* two-atom system of uncharged Pb and Bi in free space, zero of energy at infinitely separated atoms, lowest electronic state obtained: scalar-relativistic r2SCAN (remark: not checked against measurements) pair potential V(r) at r = 1 Å 455.7 eV, pair potential V(r) at r = 1.1 Å 291.5 eV
* clean (111) surface of copper, surface Cu atom (bonded to 9 Cu, and to O of the adsorbate; 0.1 Å above the adsorbate-free surface's top heavy atom) beside intact adsorbed acetic acid, at a coverage of 1.14/nm²: r2SCAN+rVV10 shortest Cu-Cu bond distance 2.53 Å, longest Cu–Cu bond length 2.58 Å, copper–oxygen bond distance to the adsorbate 2.07 Å
* organosilicate glass (SiCOH) with two methyl groups to three Si (modelled as Si27C18O45H54), one H2O molecule, at one cell's bottleneck, in a ring of 7 Si and 7 O atoms, centred 2.22 Å from the nearest atom of the undisturbed glass, closest contact H to H 1.95 Å: transition-state theory on r2SCAN+rVV10 (remark: not checked against measurements; the glass is a bond-switching model; a lower path may be missing; uncertain by an order of magnitude or more; a real film may be far more permeable) decadic logarithm of the gas permeability coefficient in mol·m⁻¹·s⁻¹·Pa⁻¹ for that cell at infinite dilution and 200 °C -16.1, decadic logarithm of the gas permeability coefficient in mol·m⁻¹·s⁻¹·Pa⁻¹ for that cell at infinite dilution and 400 °C -15.7
* B-Ta$_{2}$O$_{5}$ (C2/c), Se substituting for O, site 8f (2 × Ta, mean bond length 1.92 Å): r2SCAN with HSE06 band edges (remark: a further charge may be stable) highest stable charge state 6 e, q$_{min}$ (lowest stable charge state) 0.00 e